Computed values

formula & symmetry & method & remark & result \\
\hline
As4 Br1 Pr3 Sr2 & R$\bar{3}$m & HSE06 hybrid DFT & 4f levels left out & computed least direct gap 0.86 eV \\
ordered BaIn$_{1.5}$Ga$_{0.5}$P$_2$ & P3m1 & r2SCAN+rVV10 & - & shear modulus 36 GPa; Young's modulus 90 GPa \\
Pd5Au2O8 & Fdd2 & r2SCAN meta-GGA & - & magnetic moment 0.00 μB per atom \\
Ge1 N1 Na1 & R3m & HSE06+D3 & - & computed band gap 2.82 eV \\